{"formula": "sapphire (Al2O3)", "case": "(0001)-oriented surface", "observed": "Al2O3 (amorphous): electron affinity 3 eV", "xc": "r2SCAN", "remark": "about 0.6 eV more on a face of like energy", "electron affinity (semilocal DFT) [eV]": -0.52, "E_vac − E_VBM (semilocal DFT) [eV]": 6.67}
{"formula": "orthorhombic Cu3AsS4(110)", "xc": "r2SCAN+rVV10", "remark": "about 0.4 eV more on a face of like energy", "electron affinity (semilocal DFT) [eV]": 4.72, "E_vac − E_VBM (semilocal DFT) [eV]": 4.90}
{"formula": "spinel CrLiGeO4(101)", "sg": "Imma", "xc": "r2SCAN+U+rVV10", "remark": "about 0.4 eV more on a face of like energy", "electron affinity (semilocal DFT) [eV]": 2.45, "E_vac − E_VBM (semilocal DFT) [eV]": 5.61}
{"formula": "GaSb3O6(010)", "sg": "Cmc21", "xc": "r2SCAN+rVV10", "remark": "the crystal distorts in a learned potential", "electron affinity (semilocal DFT) [eV]": 2.98, "E_vac − E_VBM (semilocal DFT) [eV]": 6.26}
{"formula": "NbCuCs2Se4(001)", "sg": "Fddd", "xc": "r2SCAN+rVV10", "electron affinity (semilocal DFT) [eV]": 2.49, "E_vac − E_VBM (semilocal DFT) [eV]": 4.37}
{"formula": "Al2Te4O11", "sg": "P21/c", "case": "(10-2) surface", "xc": "r2SCAN+rVV10", "electron affinity (semilocal DFT) [eV]": 2.56, "E_vac − E_VBM (semilocal DFT) [eV]": 5.72}
{"formula": "GaCdSbS(11-20)", "sg": "R3m", "xc": "r2SCAN+rVV10", "electron affinity (semilocal DFT) [eV]": 4.24, "E_vac − E_VBM (semilocal DFT) [eV]": 4.81}
{"formula": "ZnBeGe2N4", "sg": "I-4", "case": "(110) surface", "xc": "r2SCAN+rVV10", "remark": "from the mean of two faces 0.6 eV apart", "electron affinity (semilocal DFT) [eV]": 3.48, "E_vac − E_VBM (semilocal DFT) [eV]": 6.34}
{"formula": "Sc2CaO4(100)", "sg": "Fd-3m", "xc": "r2SCAN+rVV10", "electron affinity (semilocal DFT) [eV]": 1.32, "E_vac − E_VBM (semilocal DFT) [eV]": 5.63}
{"formula": "HfCa2O4(111)", "sg": "Pbam", "xc": "r2SCAN+rVV10", "electron affinity (semilocal DFT) [eV]": 0.97, "E_vac − E_VBM (semilocal DFT) [eV]": 5.30}
{"formula": "In2BaTe4(011)", "sg": "Cccm", "xc": "r2SCAN+rVV10", "electron affinity (semilocal DFT) [eV]": 4.45, "E_vac − E_VBM (semilocal DFT) [eV]": 5.70}
{"formula": "AlBi3O6(110)", "sg": "Cmc21", "xc": "r2SCAN+rVV10", "remark": "the crystal distorts in a learned potential", "electron affinity (semilocal DFT) [eV]": 2.81, "E_vac − E_VBM (semilocal DFT) [eV]": 5.70}
{"formula": "Hg2CdZnS4", "sg": "I-42m", "case": "(001) surface", "xc": "r2SCAN+rVV10", "electron affinity (semilocal DFT) [eV]": 4.88, "E_vac − E_VBM (semilocal DFT) [eV]": 5.68}
{"formula": "Zr3N4(100)", "sg": "Pnma", "xc": "r2SCAN+rVV10", "remark": "about 0.7 eV less on a face of like energy", "electron affinity (semilocal DFT) [eV]": 4.06, "E_vac − E_VBM (semilocal DFT) [eV]": 5.47}
{"formula": "Sn2Sb2Te5(0001)", "sg": "P-3m1", "xc": "r2SCAN+rVV10", "electron affinity (semilocal DFT) [eV]": 4.24, "E_vac − E_VBM (semilocal DFT) [eV]": 4.55}
{"formula": "WLaBO6(001)", "sg": "P21", "xc": "r2SCAN+rVV10", "electron affinity (semilocal DFT) [eV]": 4.95, "E_vac − E_VBM (semilocal DFT) [eV]": 9.32}
{"formula": "AlSiCN(11-20)", "sg": "P3m1", "xc": "r2SCAN+rVV10", "electron affinity (semilocal DFT) [eV]": 1.98, "E_vac − E_VBM (semilocal DFT) [eV]": 5.83}
{"formula": "β-GaSe(0001)", "observed": "GaSe (phase not stated): electron affinity 3.35 eV, ionisation energy 5.4 eV", "xc": "r2SCAN+rVV10", "electron affinity (semilocal DFT) [eV]": 3.85, "E_vac − E_VBM (semilocal DFT) [eV]": 5.13}
{"formula": "BeCdO2(110)", "sg": "I-42d", "xc": "r2SCAN+rVV10", "electron affinity (semilocal DFT) [eV]": 4.31, "E_vac − E_VBM (semilocal DFT) [eV]": 6.24}
{"formula": "BiRbO2(010)", "sg": "C2/c", "xc": "r2SCAN+rVV10", "electron affinity (semilocal DFT) [eV]": 1.46, "E_vac − E_VBM (semilocal DFT) [eV]": 3.78}
{"formula": "Ge2SiSe6(132)", "sg": "Ibam", "xc": "r2SCAN+rVV10", "remark": "the crystal distorts in a learned potential", "electron affinity (semilocal DFT) [eV]": 4.50, "E_vac − E_VBM (semilocal DFT) [eV]": 5.67}
{"formula": "W2BiNaO8(112)", "sg": "I-4", "xc": "r2SCAN+rVV10", "electron affinity (semilocal DFT) [eV]": 4.02, "E_vac − E_VBM (semilocal DFT) [eV]": 7.43}
{"formula": "KNbOI4", "sg": "C2", "case": "(100) surface", "xc": "r2SCAN+rVV10", "electron affinity (semilocal DFT) [eV]": 5.40, "E_vac − E_VBM (semilocal DFT) [eV]": 6.24}
{"formula": "BaZn2O3", "sg": "Immm", "case": "(011) surface", "xc": "r2SCAN", "remark": "about 1.4 eV more on a face of like energy", "electron affinity (semilocal DFT) [eV]": 1.03, "E_vac − E_VBM (semilocal DFT) [eV]": 3.09}